Calculated properties

| formula | symmetry | case | method | remark | result |
|---|---|---|---|---|---|
| Zr4CO3 | #10 | - | MACE-MPA-0 (machine-learned potential) | doubtful: it relaxed to a cell whose proportions differ from the given one's by over 8% | lowest optical phonon at the zone centre (negative if imaginary) 82.53 cm⁻¹ |
| Mg2C | #225 | biaxially strained by -1.5% in the (001) plane | DFT (PBEsol) | - | lowest optical phonon at the zone centre (negative if imaginary) 370.9 cm⁻¹; mean electronic relative permittivity 8.614; long-wavelength refractive index (mean over directions) 2.935; birefringence (extraordinary less ordinary index) -0.003 |
| CuPO4 | I-4 | - | r2SCAN meta-GGA | - | lowest optical phonon at the zone centre (negative if imaginary) 190.6 cm⁻¹; mean lattice thermal conductivity at 300 K 12.78 W/(m K); lattice thermal conductivity across the c axis at 300 K 16.51 W/(m K); lattice thermal conductivity along the c axis at 300 K 5.336 W/(m K); mean lattice thermal conductivity at 300 K with a single isotope of each element 12.85 W/(m K) |
| Cd2SrO3 | #71 | - | MACE-MPA-0+D3(BJ) (machine-learned potential) | - | lowest optical phonon at the zone centre (negative if imaginary) -119.7 cm⁻¹ |
| TaScO4 | #13 | cell parameters taken from ScBiO4 | DFT (PBEsol) | - | lowest optical phonon at the zone centre (negative if imaginary) 91.57 cm⁻¹; mean electronic relative permittivity 5.146; long-wavelength refractive index (mean over directions) 2.269 |
| SnZrSe3Te | #156 | cell parameters taken from ZrPtSe3Te | r2SCAN+rVV10 | - | lowest optical phonon at the zone centre (negative if imaginary) 34.28 cm⁻¹ |
| Sn2ZrS3Se3 | #156 | +1% biaxial strain parallel to (0001), zero out-of-plane strain | HSE06+D3(BJ) | - | lowest optical phonon at the zone centre (negative if imaginary) 23.94 cm⁻¹ |
| Ge5C3 | #8 | biaxially strained by +1% in the (001) plane | PET-OMat-S (machine-learned potential) | - | lowest optical phonon at the zone centre (negative if imaginary) 81.11 cm⁻¹ |
| Zn6AgPt | #187 | - | PET-OMAD-S (machine-learned potential) | - | lowest optical phonon at the zone centre (negative if imaginary) 80.18 cm⁻¹ |
| Ag3H2F | #71 | under an applied pressure of 1.5 GPa | DFT (PBEsol) | - | lowest optical phonon at the zone centre (negative if imaginary) -81.72 cm⁻¹ |
| Al3Ga2P3As2 | #44 | - | PET-OMAD-S (machine-learned potential) | - | lowest optical phonon at the zone centre (negative if imaginary) 74.37 cm⁻¹; mean lattice thermal conductivity at 300 K 27.07 W/(m K); mean lattice thermal conductivity at 300 K with a single isotope of each element 27.38 W/(m K) |
| In5PSb4 | R3m | -1.5% biaxial strain in the (0001) plane | DFT (PBEsol) | - | lowest optical phonon at the zone centre (negative if imaginary) 24.83 cm⁻¹ |
| AgScSeTe | #166 | under an applied pressure of 1.5 GPa | DFT (PBEsol) | - | lowest optical phonon at the zone centre (negative if imaginary) 58.13 cm⁻¹ |
| SnSe | #156 | biaxially strained by +2.4% in the (0001) plane | rVV10 | doubtful: it relaxed to a cell whose proportions differ from the given one's by over 8% | lowest optical phonon at the zone centre (negative if imaginary) 123.6 cm⁻¹ |
| AlYTe2 | #6 | - | DFT (PBEsol) | - | lowest optical phonon at the zone centre (negative if imaginary) 16.34 cm⁻¹ |
| NiV2Si2 | #127 | - | PET-OMat-S (machine-learned potential) | - | lowest optical phonon at the zone centre (negative if imaginary) 68.15 cm⁻¹ |